Computed values

compound & system & method & remark & E$_{B}$, positive when bound, relative to interstitial H 4.7 Å deep in amorphous Al$_{2}$O$_{3}$, E$_{F}$ = E$_{CBM}$ of amorphous ZrO$_{2}$ [eV] \\
\hline
an O vacancy with added H near the interface of amorphous ZrO2 on amorphous Al2O3 & 1.9 Å into the amorphous Al2O3 from interface 1 & DFT (r2SCAN) & one site in one model; includes a wider rearrangement of the stack; not checked against measurements & 0.27 \\